First-principles data

| crystal | symmetry | system | method | remark | mean Fermi velocity vF [×10⁵ m/s] |
|---|---|---|---|---|---|
| CuPtAsS2 | Cmc21, #36 | r2SCAN-optimized geometry with lattice parameters a < c < b | r2SCAN + spin-orbit coupling | its Fermi surface is small, so slight doping could change this greatly; it has a gap, or nearly one, in some functional, so may be no metal | 2.54 |
| h-Al2Ti | - | r2SCAN-optimized geometry with lattice parameters a < c < b | HSE06 | - | 6.43 |
| IrBi2 | P21/c | r2SCAN structure, axes b < a < c | HSE06 | without dispersion, so weakly bound layers or chains may lie too far apart; its Fermi surface is small, so slight doping could change this greatly | 4.19 |
| Hf3Sb | I-4, #82 | cell and coordinates from the r²SCAN meta-GGA | HSE06 | - | 2.48 |
| La7Ir3 | P63mc, #186 | cell and coordinates from the r²SCAN meta-GGA | LAK | - | 2.28 |
| Zr2TlC | P63/mmc | r2SCAN structure | LAK | - | 6.80 |
| CsCl-type AgCd | - | cell and coordinates from the r²SCAN meta-GGA | PBEsol | the lattice has imaginary phonons at 295 K in one or more functionals | 15.3 |
| Li3Au | Fm-3m | r2SCAN structure | HSE06 | the lattice has imaginary phonons at 295 K in one or more functionals | 10.2 |